Compound, System, Theory, Remark, ΔEr for forming the adsorbed products from the non-interacting reactants [eV]
α-cristobalite SiO2(101) with 4.9 Cl per nm², "reaction RuO4 → RuO4 (which only trades O with the surface, and is left with no bond to it), 1.63 nm² cell", ωB97M-V//r²SCAN+rVV10, "not checked against measurements; a product has no bond to the surface, and might desorb; other bonds change too", -0.35
non-crystalline HfO2 with 6.7 surface OH groups per square nanometer, "reaction C6H15Si* + H2O → C6H16OSi + H* at a full inhibitor layer of butyl(dimethylamino)dimethylsilane (bound by SiMe2(nBu)(NMe2) + H* → SiC6H15* + C2H7N; 2.5 per nm²), 1.19 nm² cell", r²SCAN+rVV10, this method missed its lab check on layers' densities and losses; one patch of a glass that a learned potential made, -0.20